Calculated properties

At the vdW-DF-cx level, molybdenum dinitride [P-6m2] shows a V/N of 9 Å^3/atom. At the PET-OMAD-S+D3(BJ) (machine-learned potential) level, KLiZnTe2 [P3m1] shows a V/N of 27 Å^3/atom. At the HSE06 hybrid DFT level, La6SbPSe4 [C2/m] shows a calculated band gap of 0.0 eV. According to LAK, Ga2GeTe [I-42d] (+3% biaxial strain in the (001) plane) has a calculated band gap of 0.6 eV. According to HSE06 hybrid DFT, Ti2TaAu [Ama2] has a calculated band gap of 0.0 eV. According to PET-MAD-S 1.6 (machine-learned potential), Rb6Te2SeS [P3] has an elastic constant C44 of 10.24 GPa, a polycrystalline Poisson's ratio ν (Hill average) of 0.258, a longitudinal sound speed in the polycrystalline material of 2.772 km s⁻¹, a transverse acoustic velocity vT in polycrystalline form of 1.584 km s⁻¹ and a Debye temperature from elastic constants of 151.7 K. According to GGA-PBEsol, Hf3C2N [P-3m1] has a V/N of 12 Å^3/atom. According to mTASK, BaSr2CaSe4 [Cmmm] ((010) biaxial strain, ε∥ = +1.5%, ε⊥ = 0) has a calculated band gap of 4.1 eV.